Calculated properties

At the r2SCAN level, Al on the Co site at the Σ11 (113)[1-10] symmetric tilt grain boundary in fluorite CoSi2 (most stable site, one solute atom per 0.94 nm²) shows a distance between the aluminum solute and its closest cobalt neighbor of 2.50 Å, a distance between the aluminum solute and its closest silicon neighbor of 2.51 Å and a volume of the Voronoi polyhedron around the Al solute of 14.7 Å3.